compound; system; theory; remark; result
bare Mo(110); "reaction Ta(NtBu)(NMe2)3 → Ta(NtBu)(NMe2)2* + NMe2* (Ta(NtBu)(NMe2)3 = (tert-butylimido)tris(dimethylamido)tantalum) at a full inhibitor layer of aniline (bound by aniline → C6H6N* + ½ H2; 2.6 per nm²), 1.54 nm² cell"; r2SCAN+rVV10; "not checked against measurements; from a constrained structure, not a true saddle"; "transition-state level, with the zero of energy at the separated reactants 2.81 eV; activation energy E_a referenced to the adsorbed state 3.76 eV; E_TS(inhibited) − E_TS(uninhibited), each at its best site 6.69 eV"
amino-functionalized HfO2(001) (monoclinic phase, μ-NH2 coverage 3.8/nm², μ-OH coverage 3.8/nm²); reaction MoF6 → MoF5* + F*, in-plane cell area 1.06 nm², pressure of the gas 10 Pa; transition-state theory on HSE06-D3(BJ)//r2SCAN+rVV10; "r2SCAN+rVV10 missed its lab check on sticking probabilities; includes a surface proton's move; other bonds change too; the product can fall back, so it assumes a further step that takes 1 s; the slab has a lower form"; "log10 of the net rate per site in s⁻¹ at 150 °C, ignoring competing reactions 4.2; log10 of the net rate per site in s⁻¹ at 250 °C, ignoring competing reactions 4.2; log10 of the net rate per site in s⁻¹ at 350 °C, ignoring competing reactions 4.0; log10 of the net rate per site in s⁻¹ at 450 °C, ignoring competing reactions 2.1"
bare W(110); "bis(tert-butylimido)bis(dimethylamido)molybdenum adsorbed on a full inhibitor layer of butanethiol (bound by BuSH → C4H9S* + ½ H2; 6.1 per nm²), less one molecule per cell,, 1.48 nm² cell"; r2SCAN+rVV10; "not checked against measurements; the reference layer relaxed to a lower form"; molecular ΔE_ads (negative for binding) -0.76 eV
clean TiN(100); "reaction [C4H9S]* + InMe3 → Me* + [C4H9S]InMe2 (InMe3 = trimethylindium) at a full inhibitor layer of butanethiol (bound by BuSH → C4H9S* + ½ H2; 5.6 per nm²), less one molecule per cell,, in-plane cell area 1.78 nm², pressure of the gas 10 Pa"; transition-state theory on rev-vdW-DF2//r2SCAN+rVV10; "not checked against measurements; from a constrained structure, not a true saddle; the products lie above the transition state; the reference layer relaxed to a lower form; the top may be a constrained point on the way into the layer; with estimated vibrations"; log10 of the reaction probability at 250 °C -10.1
clean Cu(111) surface; "reaction Ru(tmm)(CO)3 → Ru(tmm)(CO)2* + CO* (Ru(tmm)(CO)3 = tricarbonyl(trimethylenemethane)ruthenium) at a full inhibitor layer of butylamine (bound by BuNH2 → C4H10N* + ½ H2; 6.1 per nm²), in-plane cell area 1.48 nm², pressure of the gas 10 Pa"; transition-state theory on optB88-vdW//r2SCAN+rVV10; "not checked against measurements; a surface atom is drawn up, over an unknown barrier; from a constrained structure, not a true saddle; the final products' energy is unknown; with estimated vibrations"; "log10 of the net rate per site in s⁻¹ at 150 °C, ignoring competing reactions -51.6; log10 of the net rate per site in s⁻¹ at 250 °C, ignoring competing reactions -42.0; log10 of the net rate per site in s⁻¹ at 350 °C, ignoring competing reactions -35.4"
a-SiO2 with an OH site density of 4.1 sites/nm²; "reaction O-H* + Ni(dmap)2 → O-Ni(dmap)* + Hdmap (Ni(dmap)2 = bis(1-dimethylamino-2-propoxo)nickel) at a full inhibitor layer of (dimethylamino)trimethylsilane (bound by SiMe3(NMe2) + H* → SiC3H9* + C2H7N; 2.8 per nm²), less one molecule per cell,, in-plane cell area 1.45 nm², pressure of the gas 10 Pa"; transition-state theory on HSE06-D3(BJ)//r2SCAN+rVV10; "not checked against measurements; no saddle was found; one patch of a glass that a learned potential made; the products lie above the transition state; the slab has a lower form; with estimated vibrations"; "log10 of the net rate per site in s⁻¹ at 150 °C, ignoring competing reactions -0.4; log10 of the net rate per site in s⁻¹ at 250 °C, ignoring competing reactions 0.7; log10 of the net rate per site in s⁻¹ at 350 °C, ignoring competing reactions 1.4"
bare Ru(0001); "reaction [C12H28NSi]* + Ru(EtCp)2 → EtCp* + [C12H28NSi]Ru(EtCp)* (Ru(EtCp)2 = bis(ethylcyclopentadienyl)ruthenium) at a full inhibitor layer of (dimethylamino)dimethyl(octyl)silane (bound by SiMe2(nOct)(NMe2) → SiC12H28N* + ½ H2; 1.9 per nm²), less one molecule per cell,, 1.57 nm² cell"; rev-vdW-DF2//r2SCAN+rVV10; "not checked against measurements; a structure isn't fully relaxed; from a constrained structure, not a true saddle; the reference layer relaxed to a lower form"; "transition-state level, with the zero of energy at the separated reactants 3.26 eV; activation energy E_a referenced to the adsorbed state 4.31 eV"